Simulation summary

Calculations on the (20-21) Y3Pd2Ag3 surface (P-62m, hexagonal) with r2SCAN+rVV10 yield a surface energy σ of 1.28 J/m².